Computed values

A freestanding 4.05 nm (111) film of gold (Au) in #225 (17 ML, T = 300 K, I ∥ [10-1], atomic-sphere projection) was studied in DFT-r2SCAN, where its fraction of the ballistic conductance carried by layer 1 from the top equals 6.3 %, its fraction of the ballistic conductance carried by layer 2 from the top equals 5.8 %, its fraction of the ballistic conductance carried by layer 3 from the top equals 5.8 %, its fraction of the ballistic conductance carried by layer 4 from the top equals 5.8 %, its fraction of the ballistic conductance carried by layer 5 from the top equals 5.8 % and its fraction of the ballistic conductance carried by layer 6 from the top equals 5.8 %. Within DFT-r2SCAN, a freestanding 0.72 nm (100) film of nickel monoaluminide (NiAl) in #221 (5 atomic layers thick, Al-terminated top and bottom, top side covered with 6.1 ordered N adatoms per nm², current in the [010] direction at 300 K, site-projected within atomic spheres) is found to have a relative contribution of adsorbed nitrogen to the ballistic conductance of 4.7 %, a ballistic conductance projected onto layer 1 from the top (Al), normalised to the total of 2.8 %, a ballistic conductance projected onto layer 2 from the top (Ni), normalised to the total of 39.3 %, a ballistic conductance projected onto layer 3 from the top (Al), normalised to the total of 3.7 %, a ballistic conductance projected onto layer 4 from the top (Ni), normalised to the total of 43.5 % and a ballistic conductance projected onto layer 5 from the top (Al), normalised to the total of 6.0 %. A freestanding 1.07 nm (0001) film of ruthenium metal (Ru) in #194 (5 ML, T = 300 K, I ∥ [11-20], atomic-sphere projection) was studied in DFT-r2SCAN, where its fraction of the ballistic conductance carried by layer 1 from the top equals 25.5 %, its fraction of the ballistic conductance carried by layer 2 from the top equals 15.9 % and its fraction of the ballistic conductance carried by layer 3 from the top equals 17.1 %. A freestanding 0.62 nm (010) film of titanium disilicide (TiSi2) in #70 (with a the shortest axis and c the longest, 9 atomic layers, both faces Si-terminated and cut 0.72 Å above the next Ti layer, with 4.9 Cl atoms/nm² adsorbed in an ordered layer on the top face, 300 K, current along [100], by projection on atomic spheres) was studied in DFT-r2SCAN, where its ballistic conductance projected onto layer 6 from the top (Si), normalised to the total equals 3.0 %, its ballistic conductance projected onto layer 7 from the top (Si), normalised to the total equals 2.7 %, its ballistic conductance projected onto layer 8 from the top (Ti), normalised to the total equals 33.3 % and its ballistic conductance projected onto layer 9 from the top (Si), normalised to the total equals 4.4 %. A freestanding 3.07 nm (111) film of cobalt disilicide (CoSi2) in #225 (30-atomic-layer slab, Si-terminated on both sides, unrelaxed spacing of 0.77 Å to the subsurface Co layer, ordered H adlayer (8.2 atoms/nm²) on the top surface, T = 300 K, transport along [10-1], projected onto atomic spheres) was studied in DFT-r2SCAN, where its ballistic conductance projected onto layer 24 from the top (Si), normalised to the total equals 1.2 %, its ballistic conductance projected onto layer 25 from the top (Si), normalised to the total equals 1.3 %, its ballistic conductance projected onto layer 26 from the top (Co), normalised to the total equals 8.7 %, its ballistic conductance projected onto layer 27 from the top (Si), normalised to the total equals 1.2 %, its ballistic conductance projected onto layer 28 from the top (Si), normalised to the total equals 1.5 % and its ballistic conductance projected onto layer 29 from the top (Co), normalised to the total equals 10.9 %. Within DFT-r2SCAN, a freestanding 0.59 nm (001) film of niobium arsenide (NbAs) in #109 (4-atomic-layer film with inequivalent surfaces, ordered F overlayer (8.3 atoms nm⁻²) on the Nb-terminated top side, at 300 K, current parallel to the less conductive in-plane <100> axis, atomic-sphere projection) (remark: magnetic here, unlike the bulk, perhaps spuriously; functionals differ widely on its moments) is found to have a relative contribution of adsorbed fluorine to the ballistic conductance of 3.9 %, a ballistic conductance projected onto layer 1 from the top (Nb), normalised to the total of 48.7 %, a ballistic conductance projected onto layer 2 from the top (As), normalised to the total of 5.6 %, a ballistic conductance projected onto layer 3 from the top (Nb), normalised to the total of 26.9 % and a ballistic conductance projected onto layer 4 from the top (As), normalised to the total of 14.9 %. Within DFT-r2SCAN, a freestanding 0.73 nm (111) film of tungsten (W) in #229 (8 ML, T = 300 K, I ∥ [10-1], atomic-sphere projection) (remark: magnetic here, unlike the bulk, perhaps spuriously; functionals differ widely on its moments) is found to have a fraction of the ballistic conductance carried by layer 1 from the top of 17.7 %, a fraction of the ballistic conductance carried by layer 2 from the top of 10.3 %, a fraction of the ballistic conductance carried by layer 3 from the top of 14.1 % and a fraction of the ballistic conductance carried by layer 4 from the top of 7.8 %. Within DFT-r2SCAN, a free-standing 1.34 nm thick (010) film of NiSi in Pnma (8 atomic layers, 300 K, current along [100], by projection on atomic spheres) is found to have a proportion of the total ballistic conductance G_bal on the Ni and Si atoms of plane 1 from the top of 16.5 %, a proportion of the total ballistic conductance G_bal on the Ni and Si atoms of plane 2 from the top of 11.8 %, a proportion of the total ballistic conductance G_bal on the Ni and Si atoms of plane 3 from the top of 10.9 % and a proportion of the total ballistic conductance G_bal on the Ni and Si atoms of plane 4 from the top of 10.8 %. Within DFT-r2SCAN, a freestanding 1.86 nm (111) film of copper (Cu) in #225 (9 atomic planes, ordered array of 9 O adatoms per nm² on the upper surface, at 300 K, current flow in the [10-1] direction, resolved by projecting onto atom-centered spheres) (remark: magnetic here, unlike the bulk, perhaps spuriously; functionals differ widely on its moments) is found to have a fraction of the ballistic conductance carried by layer 6 from the top of 11.1 %, a fraction of the ballistic conductance carried by layer 7 from the top of 11.2 %, a fraction of the ballistic conductance carried by layer 8 from the top of 10.9 % and a fraction of the ballistic conductance carried by layer 9 from the top of 11.2 %. Within DFT-r2SCAN, a free-standing 0.79 nm diameter [110] nanowire of Mo in Im-3m (14 atoms per repeat, 300 K, current along the wire, by projection on atomic spheres) (remark: magnetic here, unlike the bulk, perhaps spuriously) is found to have a G_undercoordinated/G_total (ballistic) of 94.0 %. Within DFT-r2SCAN, a freestanding 0.76 nm (111) film of cobalt monosilicide (CoSi) in #198 (12 atomic planes, asymmetric terminations, upper face ending in Co and truncated 0.71 Å above the next Si plane, 300 K, conduction in the [10-1] direction, site-projected within atomic spheres) (remark: magnetic here, unlike the bulk, perhaps spuriously; functionals differ widely on its moments) is found to have a ballistic conductance projected onto layer 1 from the top (Co), normalised to the total of 13.2 %, a ballistic conductance projected onto layer 2 from the top (Si), normalised to the total of 3.0 %, a ballistic conductance projected onto layer 3 from the top (Co), normalised to the total of 39.5 %, a ballistic conductance projected onto layer 4 from the top (Si), normalised to the total of 0.6 %, a ballistic conductance projected onto layer 5 from the top (Co), normalised to the total of 4.8 % and a ballistic conductance projected onto layer 6 from the top (Si), normalised to the total of 1.7 %. Within DFT-r2SCAN, a freestanding 0.8 nm (0001) film of molybdenum phosphide (MoP) in #187 (5 atomic layers thick, Mo-terminated top and bottom, top side covered with 5.5 ordered N adatoms per nm², current in the [11-20] direction at 300 K, site-projected within atomic spheres) is found to have a relative contribution of adsorbed nitrogen to the ballistic conductance of 1.2 %, a ballistic conductance projected onto layer 1 from the top (Mo), normalised to the total of 27.5 %, a ballistic conductance projected onto layer 2 from the top (P), normalised to the total of 1.1 %, a ballistic conductance projected onto layer 3 from the top (Mo), normalised to the total of 35.9 %, a ballistic conductance projected onto layer 4 from the top (P), normalised to the total of 1.1 % and a ballistic conductance projected onto layer 5 from the top (Mo), normalised to the total of 33.2 %. Within DFT-r2SCAN, an isolated [100] nanowire with a diameter of 0.8 nm, made of dimolybdenum nitride (Mo2N) in #141 (periodic Mo12N6 cell of 18 atoms, current parallel to the wire at 300 K, weighted by atomic-sphere projections) (remark: partly reconstructed from the ideal cut) is found to have a G_undercoordinated/G_total (ballistic) of 58.0 %. Within DFT-r2SCAN, a freestanding 0.54 nm (010) film of titanium monosilicide (TiSi) in #62 (3 ML, T = 300 K, I ∥ [001], atomic-sphere projection) is found to have a proportion of the total ballistic conductance G_bal on the Ti and Si atoms of plane 1 from the top of 39.5 % and a proportion of the total ballistic conductance G_bal on the Ti and Si atoms of plane 2 from the top of 21.0 %. A free-standing 2.96 nm thick (100) film of CoAl in Pm-3m (21 atomic layers, both faces Al-terminated, 300 K, current along [010], by projection on atomic spheres) was studied in DFT-PBEsol, where its ballistic conductance projected onto layer 7 from the top (Al), normalised to the total equals 0.3 %, its ballistic conductance projected onto layer 8 from the top (Co), normalised to the total equals 8.0 %, its ballistic conductance projected onto layer 9 from the top (Al), normalised to the total equals 0.3 %, its ballistic conductance projected onto layer 10 from the top (Co), normalised to the total equals 7.7 % and its ballistic conductance projected onto layer 11 from the top (Al), normalised to the total equals 0.3 %. An isolated [10-10] nanowire with a diameter of 0.83 nm, made of tungsten carbide (WC) in #187 (periodic W13C13 cell of 26 atoms, current parallel to the wire at 300 K, weighted by atomic-sphere projections) was studied in DFT-r2SCAN (remark: magnetic here, unlike the bulk, perhaps spuriously; another spin state competes; the k-mesh may miscount a channel), where its G_undercoordinated/G_total (ballistic) equals 76.0 %. A freestanding 1.01 nm (0001) film of tantalum mononitride (TaN) in #187 (conduction along [11-20] at 300 K, decomposed by atomic-sphere projection, 7 layers of atoms, each face ending in tantalum) was studied in DFT-r2SCAN (remark: magnetic here, unlike the bulk, perhaps spuriously; functionals differ widely on its moments; another spin state competes), where its ballistic conductance projected onto layer 7 from the top (Ta), normalised to the total equals 43.4 %. Within DFT-r2SCAN, a free-standing 1.46 nm diameter [100] nanowire of RhAl in Pm-3m (38 atoms per repeat, as Al19Rh19, 300 K, current along the wire, by projection on atomic spheres) is found to have a G_undercoordinated/G_total (ballistic) of 72.0 %. An isolated [001] nanowire with a diameter of 0.77 nm, made of molybdenum disilicide (MoSi2) in #139 (periodic Mo9Si18 cell of 27 atoms, current parallel to the wire at 300 K, weighted by atomic-sphere projections) was studied in DFT-r2SCAN, where its G_undercoordinated/G_total (ballistic) equals 95.0 %. A free-standing 0.57 nm thick (110) film of CuAl2 in I4/mcm (5 atomic layers, both faces Al-terminated and cut 1.35 Å above the next Al layer, 300 K, current along [001], by projection on atomic spheres) was studied in DFT-r2SCAN, where its ballistic conductance projected onto layer 1 from the top (Al), normalised to the total equals 19.6 %, its ballistic conductance projected onto layer 2 from the top (Al), normalised to the total equals 6.5 % and its ballistic conductance projected onto layer 3 from the top (Cu), normalised to the total equals 47.8 %. Within DFT-r2SCAN, a free-standing 1.12 nm thick (111) film of RuAl in Pm-3m (13 atomic layers, both faces Al-terminated, with 6.5 Cl atoms/nm² adsorbed in an ordered layer on the top face, 300 K, current along [10-1], by projection on atomic spheres) is found to have a ballistic conductance projected onto layer 6 from the top (Ru), normalised to the total of 14.7 %, a ballistic conductance projected onto layer 7 from the top (Al), normalised to the total of 0.3 %, a ballistic conductance projected onto layer 8 from the top (Ru), normalised to the total of 15.8 %, a ballistic conductance projected onto layer 9 from the top (Al), normalised to the total of 0.4 %, a ballistic conductance projected onto layer 10 from the top (Ru), normalised to the total of 14.5 % and a ballistic conductance projected onto layer 11 from the top (Al), normalised to the total of 0.5 %. Within DFT-r2SCAN, a free-standing 0.68 nm thick (110) film of Ir in Fm-3m (5 atomic layers, 300 K, current along [1-10], by projection on atomic spheres) (remark: magnetic here, unlike the bulk, perhaps spuriously; functionals differ widely on its moments) is found to have a fraction of the ballistic conductance carried by layer 1 from the top of 22.5 %, a fraction of the ballistic conductance carried by layer 2 from the top of 19.4 % and a fraction of the ballistic conductance carried by layer 3 from the top of 16.3 %. A free-standing 0.78 nm diameter [100] nanowire of NbP in I41md (10 atoms per repeat, as Nb5P5, 300 K, current along the wire, by projection on atomic spheres) was studied in DFT-r2SCAN, where its G_undercoordinated/G_total (ballistic) equals 92.0 %. A freestanding 1.09 nm (112) film of tantalum phosphide (TaP) in #109 (asymmetric slab of 10 atomic layers, Ta-terminated top surface, T = 300 K, transport along [1-10], projected onto atomic spheres) was studied in DFT-r2SCAN (remark: magnetic here, unlike the bulk, perhaps spuriously; functionals differ widely on its moments), where its ballistic conductance projected onto layer 1 from the top (Ta), normalised to the total equals 30.2 %, its ballistic conductance projected onto layer 2 from the top (P), normalised to the total equals 2.3 %, its ballistic conductance projected onto layer 3 from the top (Ta), normalised to the total equals 14.6 %, its ballistic conductance projected onto layer 4 from the top (P), normalised to the total equals 1.2 %, its ballistic conductance projected onto layer 5 from the top (Ta), normalised to the total equals 11.5 % and its ballistic conductance projected onto layer 6 from the top (P), normalised to the total equals 1.0 %.